DFT results

[r²SCAN ΔSCF] amorphous In-Ga-Zn oxide (In:Ga:Zn = 2:1:3), In atom (neighbours O at 2.08, 2.09, 2.11, 2.19 and 2.21 Å; nearest metal Zn at 2.94 Å), defect-free, quenched sample 7 (remark: not checked against measurements; a learned potential made the glass): In 3d chemical shift in binding energy, referenced to the average of all In sites in the defect-free film = -0.33 eV
[LAK ΔSCF on r²SCAN geometries] In-Zn-O in the amorphous phase (In:Zn at. ratio 2:1), In atom (neighbours O at 2.12, 2.20, 2.22, 2.26 and 2.44 Å; H at 1.81 Å; nearest metal Zn at 3.19 Å; 1.8 Å from the defect) at interstitial H (charge -1; as H on metal; nearest metals In at 1.8 Å, Zn at 2.2 Å, Zn at 2.5 Å, In at 2.7 Å and In at 3.0 Å) (remark: not checked against measurements; a learned potential made the glass; usually not the lowest form at this charge; includes a lasting rearrangement of the glass; without the cell's charged background, about 0.2 eV higher per unit of positive charge): In 3d chemical shift in binding energy, referenced to the average of all In sites in the defect-free film = -0.26 eV
[LAK ΔSCF on r²SCAN geometries] amorphous In-Ga-Zn oxide (In:Ga:Zn = 1:1:4), In atom (with a share of the trapped electrons; neighbours O at 2.13, 2.13 and 2.18 Å; nearest metal Ga at 2.65 Å; 3.42 Å from the defect) at interstitial H (charge -1; as a hydroxyl; nearest metals Zn at 2.5 Å, Zn at 2.7 Å, Zn at 2.8 Å, Zn at 2.8 Å and Ga at 3.0 Å) (remark: not checked against measurements; a learned potential made the glass; metals trap two of the electrons, and in HSE06 such forms are almost never as stable as charge +1; without the cell's charged background, about 0.2 eV higher per unit of positive charge): In 3d chemical shift in binding energy, referenced to the average of all In sites in the defect-free film = 0.14 eV
[LAK ΔSCF on r²SCAN geometries] a-In–Ga–Zn–O with cation ratio In:Ga:Zn = 5:1:3, In atom (with a share of the trapped electrons; neighbours O at 2.07, 2.10, 2.26 and 2.29 Å; nearest metal In at 2.83 Å; 1.98 Å from the defect) at an O vacancy holding one H (charge -1; as H on metal; the missing O was bonded to 2 In and 2 Zn; nearest metals In at 1.7 Å, In at 2.0 Å, Zn at 2.3 Å, Zn at 2.9 Å and Ga at 3.6 Å) (remark: not checked against measurements; a learned potential made the glass; it may ionize in a larger cell; metals trap two of the electrons, and in HSE06 such forms are almost never as stable as charge +1; without the cell's charged background, about 0.2 eV higher per unit of positive charge): In 3d chemical shift in binding energy, referenced to the average of all In sites in the defect-free film = -0.56 eV
[HSE06 ΔSCF on r²SCAN geometries] amorphous In-Ga oxide (In:Ga = 2:1), In atom (neighbours O at 2.07, 2.11, 2.30, 2.30 and 2.55 Å; H at 1.76 Å; nearest metal In at 3.03 Å; 1.76 Å from the defect) at an O vacancy holding one H (charge -1; as H on metal; the missing O was bonded to 2 In and 1 Ga; nearest metals In at 1.6 Å, Ga at 1.8 Å, In at 2.2 Å, In at 3.5 Å and In at 3.5 Å) (remark: not checked against measurements; a learned potential made the glass; it may ionize in a larger cell; metals trap two of the electrons, and in HSE06 such forms are almost never as stable as charge +1; without the cell's charged background, about 0.2 eV higher per unit of positive charge): In 3d chemical shift in binding energy, referenced to the average of all In sites in the defect-free film = -0.10 eV
[HSE06 ΔSCF on r²SCAN geometries] zinc-blende InP (space group F-43m, #216), Se substituting for P, charge +1, atom: In with 3 P at 2.53 Å and 1 Se at 2.72 Å, 2.7 Å from the defect (remark: such values missed their lab check, which had only other elements; one k-point can split like atoms by about 0.3 eV): In 3d core-level shift relative to the perfect crystal = 0.55 eV
[LAK ΔSCF on r²SCAN geometries] amorphous In-Zn oxide (In:Zn = 1:1), In atom (with a share of the trapped electrons; neighbours O at 2.14, 2.15 and 2.20 Å; nearest metal Zn at 2.71 Å; 1.45 Å from the defect) at an O vacancy (charge 0; the missing O was bonded to 1 In and 3 Zn; nearest metals In at 1.5 Å, Zn at 1.9 Å, Zn at 2.2 Å, Zn at 2.9 Å and Zn at 3.3 Å) (remark: not checked against measurements; a learned potential made the glass): In 3d chemical shift in binding energy, referenced to the average of all In sites in the defect-free film = -0.29 eV
[r²SCAN ΔSCF] a-In–Ga–Zn–O with cation ratio In:Ga:Zn = 4:1:1, In atom (with a share of the trapped electrons; neighbours O at 2.07, 2.10 and 2.19 Å; nearest metal In at 2.66 Å; 1.47 Å from the defect) at an O vacancy (charge 0; the missing O was bonded to 3 In; nearest metals In at 1.5 Å, In at 2.3 Å, In at 2.8 Å, In at 3.8 Å and In at 3.9 Å) (remark: not checked against measurements; a learned potential made the glass; includes a lasting rearrangement of the glass): In 3d chemical shift in binding energy, referenced to the average of all In sites in the defect-free film = -0.05 eV